At the r2SCAN+rVV10//rev-vdW-DF2 level, the reaction Ru(chd)(CO)3* → Ru(CO)3* + chd* on Ru(0001) (chd: 1,3-cyclohexadiene) (remark: this method puts whole depositions too far uphill) shows a Δ$_{r}$E for separately adsorbed species of -0.62 eV. At the rev-vdW-DF2//r2SCAN+rVV10 level, the reaction NH2* + H* → NH3(g) (recombinative desorption) at two neighbouring top atoms (Ga-NH2 and Ga-H) on H-passivated Al$_{0.25}$Ga$_{0.75}$N(0001), except at the reaction site (3/4 ML H, 1.04 nm² supercell) (remark: not checked against measurements; one random arrangement of the alloy; the surface rearranged as it relaxed) shows a ΔE to the non-interacting products (reaction energy) of 2.69 eV, an energy of reaction to the adsorbed products (desorption not included) of 0.89 eV and a ΔE$_{des}$ of the gaseous product of 1.79 eV. At the RPBE//rev-vdW-DF2 level, *RuHCl₃ → *RuCl₃ + *H on RuAl(100) (Al-terminated) (remark: this method puts whole depositions too far uphill; a bond is so stretched that an adsorbate may be little more than its pieces) shows a Δ$_{r}$E for separately adsorbed species of 0.67 eV. According to rev-vdW-DF2//r2SCAN+rVV10, the reaction Hacac → acac* + H* (by O-H scission; Hacac = acetylacetone (enol)) on Cu$_{2}$O(100) with 5.6 bridging OH/nm² (model of native copper oxide) (1.43 nm² supercell) (remark: not checked against measurements) has a ΔE$_{r}$ for forming the adsorbed products from the non-interacting reactants, with the surface annealed of -0.71 eV.